compound & space group & case & functional & result \\
\hline
C$_7$H$_{11}$N$_3$O$_5$ & No. 4 & - & r²SCAN+rVV10 & atomic volume 8.3 Å³/atom \\
CuNiIO$_6$ & No. 102 & - & DFT (r2SCAN) & calculated width of the forbidden gap in the insulating spin sub-band 1.50 eV \\
MgZr2In5 & Pbam & - & DFT (r2SCAN) & elastic tensor component C$_{11}$ 136 GPa; elastic tensor component C$_{12}$ 56.5 GPa; elastic tensor component C$_{13}$ 53.7 GPa; elastic tensor component C$_{22}$ 134 GPa; elastic tensor component C$_{23}$ 55.5 GPa; elastic tensor component C$_{33}$ 132 GPa \\
SrMg2BiSb & P3m1 & - & r²SCAN+rVV10 & compression modulus 40 GPa \\
KCuF$_6$ & No. 12 & - & DFT (r2SCAN) & atomic volume 14.1 Å³/atom \\
Cu$_3$Ir$_3$S$_8$ & No. 166 & Mössbauer signal from 193Ir nuclei & DFT (r2SCAN) & δ(Ir) relative to metallic Ir -0.34 mm/s \\
Sc$_2$Rh$_2$GaAl$_3$ & No. 8 & - & DFT (r2SCAN) & partial DOS of Sc 3d states at E$_F$ per eV and Sc atom 0.88; partial DOS of Rh 4d states at E$_F$ per eV and Rh atom 0.37; partial DOS of Ga 4s states at E$_F$ per eV and Ga atom 0.042; partial DOS of Ga 4p states at E$_F$ per eV and Ga atom 0.41; partial DOS of Al 3p states at E$_F$ per eV and Al atom 0.41 \\
Fr2Pu3S6 & C2/m & - & r²SCAN+rVV10 & calculated E$_g$ (with SOC) 0.00 eV \\